Simulation summary

Within DFT (PBEsol), AlCa2Sn3 (space group Cm, No. 8) is found to have a Debye temperature derived from elastic moduli of 215.4 K.
Within BEEF-vdW, KLaS2 (space group P63/mmc, No. 194) is found to have a Debye temperature derived from elastic moduli of 268.7 K.
MoN4TaW2 (space group Amm2, No. 38) was studied in DFT (PBEsol), where its Debye temperature derived from elastic moduli equals 566.9 K.
N2TaTi (space group P-3m1, No. 164) was studied in DFT (PBEsol), where its Debye temperature derived from elastic moduli equals 689.2 K.
AlF6Sb (space group R-3, No. 148) was studied in vdW-DF2, where its Debye temperature derived from elastic moduli equals 370.9 K.
BGa4Sb5 (space group Imm2, No. 44) was studied in DFT (PBEsol), where its Debye temperature derived from elastic moduli equals 280.1 K.
Within DFT (PBEsol), CdF6InMo (space group P312, No. 149) is found to have a Debye temperature derived from elastic moduli of 181.6 K.
Within DFT (PBEsol), MoN4Ta2W (space group Pmm2, No. 25) is found to have a Debye temperature derived from elastic moduli of 560.9 K.
Within DFT (PBEsol), AgS2Sc (space group P-421m, No. 113) is found to have a Debye temperature derived from elastic moduli of 348.3 K.
CaCu2Se4Si (space group I-42m, No. 121) was studied in DFT (PBEsol), where its Debye temperature derived from elastic moduli equals 170.1 K.
AlPtSr2 (space group R3m, No. 160) was studied in optB88-vdW, where its Debye temperature derived from elastic moduli equals 130.9 K.
FePdPt2 (space group P4/mmm) was studied in HSE06 hybrid DFT, where its Debye temperature derived from elastic moduli equals 331.2 K.
Bi3Ga3InP (space group Pmm2, No. 25) was studied in DFT (PBEsol), where its Debye temperature derived from elastic moduli equals 177.6 K.
GeMoPdSi (space group Pmn21, No. 31) was studied in DFT (PBEsol), where its Debye temperature derived from elastic moduli equals 377.2 K.
Within DFT (PBEsol), AsGa3InPSb2 (space group Pm, No. 6) is found to have a Debye temperature derived from elastic moduli of 279.1 K.
GeHgLi2S2Te2 (space group C2, No. 5) was studied in DFT (PBEsol), where its Debye temperature derived from elastic moduli equals 190.3 K.
Within DFT (PBEsol), AlMo3Nb3Pt (space group Pmm2, No. 25) is found to have a Debye temperature derived from elastic moduli of 400.9 K.
CoFeInV (space group F-43m, No. 216) was studied in DFT (PBEsol) (remark: not the ground state), where its Debye temperature derived from elastic moduli equals 317.6 K.
Pd5Tl (space group Cmmm, No. 65) was studied in DFT (PBEsol), where its Debye temperature derived from elastic moduli equals 257.3 K.
MoSi4Ti2Zr (space group Pm, No. 6) was studied in DFT (PBEsol), where its Debye temperature derived from elastic moduli equals 561.4 K.
Within vdW-DF3-opt2, InMg2NaS2Se2 (space group Fmm2, No. 42) is found to have a Debye temperature derived from elastic moduli of 219.4 K.
AgCuAl2S4 (space group I-4) was studied in DFT (PBEsol), where its Debye temperature derived from elastic moduli equals 338.6 K.
Within DFT (PBEsol), BaPb3Se4 (space group Cmmm, No. 65) is found to have a Debye temperature derived from elastic moduli of 197.5 K.
Within DFT (PBEsol), CsInTe (space group P3m1, No. 156) is found to have a Debye temperature derived from elastic moduli of 111.8 K.